| Crystal | Space group | Case | Method | Remark | Result |
|---|---|---|---|---|---|
| polar orthorhombic Hf0.5Zr0.5O2 (space group 29) with a cation-site Ti fraction of 12.5% | - | (001) film, 0% epitaxial strain, one Hf14Zr14Ti4O64 SQS supercell | DFT-PBEsol | not checked against measurements | lattice constant a 5.225 Å; lattice constant b 4.992 Å; lattice constant c 5.029 Å |
| HfCl4 on the (0001) face of β-Si3N4 with surface densities of 6.0 nm⁻² Cl and 6.0 nm⁻² NH | - | molecularly adsorbed at 0.67 per nm² | RPBE-D3//r²SCAN+rVV10 | not checked against measurements | adsorption energy (negative if bound) -0.32 eV |
| the gas-phase reaction Si(CH3)3(OC(CH3)(CHC(CH3)(O))) → Si(CH2)(CH3)(OC(CH3)(CHC(CH3)(O))) + CH4 | - | - | transition-state theory on ωB97M-V//PBE0-D3(BJ) with Lindemann falloff | this method missed its lab check on main-group rates | log10 of the rate constant in s⁻¹ (300 °C, in 100 Pa of N2) -16.0 |
| the reaction MoF6(g) + 6 Al(CH3)3(g) → Mo(s) + 6 Al(CH3)2F(g) + 3 C2H6(g) | - | - | CCSD(T) with measured sublimation enthalpies | - | reaction enthalpy at 298 K -11.35 eV |
| [In(H2O)6]³⁺ + C3H4N2 ⇌ [In(C3H4N2)(H2O)5]³⁺ + H2O in water | - | ligand, in any protonation state: pyrazole | DLPNO-CCSD(T)/CBS//B3LYP-D4 plus ωB97M-V/SMD solvation with no outer waters | the same calculation in ωB97M-V/SMD missed its lab check; the method's mean absolute error on like measurements is 9.5 log units; a structure keeps a stray imaginary mode | log10 of the binding constant at 25 °C 3.1 |
| an isolated pair of neutral P and Nb atoms | - | lowest electronic state found | scalar-relativistic r²SCAN | - | highest occupied orbital energy (0.5 Å apart) -5.02 eV; highest occupied orbital energy (0.6 Å apart) -4.71 eV; highest occupied orbital energy (0.7 Å apart) -4.89 eV; highest occupied orbital energy (0.8 Å apart) -5.31 eV; highest occupied orbital energy (0.9 Å apart) -3.71 eV; highest occupied orbital energy (1 Å apart) -3.60 eV |
| SiH4 on m-HfO2(-111) bearing 2.3 singly coordinated OH, 2.3 bridging OH and 2.3 molecular H2O per nm² | - | molecularly adsorbed at 0.76 per nm² | ωB97M-V//r²SCAN+rVV10 | not checked against measurements | adsorption energy (negative if bound) -0.41 eV |
| rhombohedral (R3m) InGaZnO4 in which 4% of the Ga is replaced by Zr ([Zr] = 4.9×10²⁰ cm⁻³) | - | crystalline, Ga and Zn in distinct layers, ordered neutral dopants, lattice constants fixed at pristine r2SCAN values, SOC neglected | LAK on r²SCAN geometries | not checked against measurements | mean energy of the Zr d level in the conduction band (above the valence band edge) 4.88 eV; bottom of the Zr d level in the conduction band (above the valence band edge) 4.76 eV; top of the Zr d level in the conduction band (above the valence band edge) 5.03 eV; filling of the Zr d level in the conduction band 0.0 %; share on Zr of the Zr d level in the conduction band 58 % |
| underdense amorphous InGaZnO4 of density 5.24 g/cm³ | - | O atom (bonded to 2 Ga and 1 Zn at 1.82 to 2.14 Å), melt-quench model no. 3, without defects | LAK on r²SCAN geometries | such values missed their lab check; a learned potential made the glass | quadrupole coupling C_Q of ¹⁷O -5.26 MHz |
| reaction C2* → 2 C* on Mo/N-terminated β-Mo2N(001) | - | - | harmonic transition-state theory on r²SCAN+rVV10//rev-vdW-DF2 | the same calculation in rev-vdW-DF2 missed its lab check on barriers; the saddle has no imaginary mode on a rigid slab; a lower path, on which other bonds change too, may exist | log10 of the forward rate constant in s⁻¹ (200 °C) -7.6; log10 of the forward rate constant in s⁻¹ (300 °C) -4.0; log10 of the forward rate constant in s⁻¹ (400 °C) -1.5; log10 of the backward rate constant in s⁻¹ (300 °C, per site at unit coverages) -16.7 |
| zinc-blende BP | F-43m | interstitial Zn | r²SCAN with HSE06 band edges | a lower state may be missing | transition level above valence band (+2/+1) 1.56 eV; transition level below conduction band (+2/+1) 0.40 eV |
| reaction HCl + Si(OH)3(NH2) → NH3 + SiCl(OH)3 in aqueous solution | - | purely implicit solvation in pure water, undissociated molecules at 1 M | LC-ωPBE-D3(BJ)/SMD//B3LYP-D4 | checked against only a few measurements | Gibbs energy of reaction at 25 °C -33.1 kJ/mol |